Calculated properties

According to RPBE, Au transport along the coincidence interface of Rh(111) with SiO<sub>2</sub>(0001) (α-quartz, O-terminated) (13:4 surface unit cells, twist angle 13.9°, in-plane strain in SiO<sub>2</sub> of -1.5% and -1.5%) (remark: the same calculation in r2SCAN missed its lab check; an idealized interface) has an E(substitutional Au) − E(most stable Au state there) of 0.00 eV, an energy of the Au_Rh–V_Rh pair relative to the most stable Au state there of 0.07 eV and a ΔE of the Au interstitial or interstitialcy vs. the most stable Au configuration there of 1.38 eV.